Calculated properties

At the HSE06 ΔSCF on r²SCAN geometries level, F on O's site next to a vacancy of Hf in monoclinic HfO2 (space group P21/c) (charge -3, on the O site with 3 Hf at 2.04 to 2.14 Å, atom: Hf with 6 O at 2.05 to 2.23 Å and 1 F at 2.16 Å, 2.2 Å from the defect) (remark: such values missed their lab check, which had only other elements; the frozen core may make Hf's shifts 10 to 20% too large) shows a Hf 4f core-level shift relative to the perfect crystal of -0.37 eV.
At the PBEsol ΔSCF on HSE06 geometries level, a Hf atom (bonded to 6 O at 1.94 to 2.27 Å; 3.5 Å from the defect's centre; 1.2 Å into the amorphous HfO2 from the interface) at interstitial H (charge +1; 4.6 Å into the amorphous HfO2 from the interface) in a stack of amorphous HfO2 on amorphous SiO2 (remark: atoms' shifts narrowly missed their lab check; one small model of the interface; the frozen core made Hf's shifts 21% too large in test molecules) shows a Hf 4f BE shift vs. the same atom without the defect of 0.25 eV, an initial-state part of the defect-induced Hf 4f BE shift (same atom, with vs. without the defect) of 0.24 eV and a core-hole screening contribution to the Hf 4f shift with respect to the same atom in the absence of the defect of 0.01 eV.
At the r²SCAN ΔSCF level, the carbon–carbon complex (C_O–C_O) in ordered Hf0.5Zr0.5O2 (space group Pc) (polar orthorhombic phase, Hf and Zr in alternate (001) planes, charge -2, on the O site with 2 Hf at 2.12 to 2.24 Å and 2 Zr at 2.15 to 2.26 Å and the O site with 2 Zr at 2.03 to 2.16 Å and 1 Hf at 2.13 Å, atom: Hf with 5 O at 2.04 to 2.20 Å and 2 C at 2.15 to 2.24 Å, 2.1 Å from the defect) (remark: such values missed their lab check, which had only other elements; the frozen core may make Hf's shifts 10 to 20% too large) shows a Hf 4f core-level shift relative to the perfect crystal of -1.55 eV, an initial-state Hf 4f binding-energy shift with respect to the pristine crystal of -1.11 eV and a core-hole screening component of the hafnium 4f XPS chemical shift vs. the defect-free crystal of -0.44 eV.
At the PBEsol ΔSCF on r²SCAN geometries level, a Hf atom (bonded to 7 O at 2.01 to 2.23 Å; 3.4 Å from the defect's centre; 3.7 Å into the monoclinic HfO2(010) from the electrode's outer plane) at La on Hf's site (3.0 Å into the monoclinic HfO2(010) from the electrode's outer plane) in a stack of TiN(001)/monoclinic HfO2(010)/TiN(001) capacitor with excess oxygen (7.5 atoms/nm²) (remark: atoms' shifts narrowly missed their lab check; one small model of the interface; includes a wider rearrangement of the stack; the shift's zero is unsure by a few tenths of an eV; the frozen core made Hf's shifts 21% too large in test molecules) shows a ΔEB(Hf 4f) with respect to the mean EB 3 to 5.5 Å from the metal in monoclinic HfO2(010) without the defect of -0.80 eV, a Hf 4f initial-state BE shift relative to the average for atoms between 3 and 5.5 Å from the metal in pristine monoclinic HfO2(010) of -0.86 eV and a final-state contribution to the Hf 4f core-level shift relative to the average line 3 to 5.5 Å from the metal in defect-free monoclinic HfO2(010) of 0.06 eV.
At the r²SCAN ΔSCF on HSE06 geometries level, a Hf atom (bonded to 5 O at 2.01 to 2.26 Å; 2.0 Å from the defect's centre; 2.1 Å into the amorphous HfO2 from the interface) at an O vacancy (charge +1; spin moment 1 μB; 3.1 Å into the amorphous HfO2 from the interface) in a stack of amorphous HfO2/amorphous Al2O3 heterostructure (remark: atoms' shifts narrowly missed their lab check; one small model of the interface; the mean of any spin-split line; the frozen core made Hf's shifts 21% too large in test molecules) shows a Hf 4f binding energy shift relative to the average inside the defect-free amorphous HfO2 of 0.15 eV.
According to r²SCAN ΔSCF, the hafnium–fluorine complex (Hf_Si–F_O) in quartz (silicon dioxide) (space group P3221) (charge +1, atom: Hf with 6 O at 1.89 to 2.84 Å, part of the defect) (remark: such values missed their lab check, which had only other elements; the frozen core may make Hf's shifts 10 to 20% too large) has a Hf 4f core-level binding energy shift relative to substitutional Hf on the Si site in charge state 0 of 1.59 eV, an initial-state Hf 4f binding-energy shift with respect to the Hf_Si defect with charge 0 of 1.70 eV and a final-state component of the Hf 4f CLS (vs. Hf_Si with q = 0) of -0.11 eV.